Calculations on RbCuHfS₃ (Cmcm) (temperature: 300) with derived from AMSET without the carriers' screening of phonons (r2SCAN's bands fitted to HSE06's, with spin-orbit coupling), and from the phonons' Boltzmann equation (r2SCAN) yield a peak n-type ZT at 900 K with the lattice thermal conductivity scaled from 300 K of 0.61. Calculations on LaGdO3 (Pna21) with derived from displacements and Berry phases for the dielectric response (r2SCAN) yield an average polar-mode frequency ⟨ω⟩ of 77 cm⁻¹. With r2SCAN+rVV10, we obtain for Sn₂Te₃ (R3̄m) a modulus of elasticity in shear of 9 GPa and a Young's modulus of elasticity of 24 GPa. With HSE06, we obtain for K₃As₄OBr₂Cl₄F₇ (P1) (remark: without LO-TO splitting) a highest optical phonon frequency at Γ of 785 cm⁻¹. With r²SCAN, we obtain for the (100) surface of Ba2PbTiO6 (Pmc21) a surface energy σ of 0.92 J/m^2. Calculations on Th₂Hf₂P₂O₅ (I4/mmm) with r²SCAN yield a magnetization M of 0.00 μB/atom. Calculations on PrPd4Te2 (P42/mnm) with r²SCAN yield a volume per atom of 20.1 Å³ per atom. Calculations on a (111)-oriented PdPtHg₂ surface (I4/mmm) with r²SCAN yield a surface energy σ of 0.97 J/m^2. With HSE06, we obtain for BaAl12O19 (P63mc) a calculated Eg (direct) of 6.72 eV and a calculated band gap in the presence of spin-orbit coupling of 6.72 eV. With r2SCAN+rVV10, we obtain for InGa₃S₄ (Cmce) a magnetization M of 0.00 μB/atom. With r²SCAN, we obtain for InCl (Fm3̄m) a magnetization M of 0.00 μB/atom. Calculations on a (112̄3)-oriented huntite CaMg₃(CO₃)₄ surface with r²SCAN yield a surface energy σ of 0.79 J/m^2.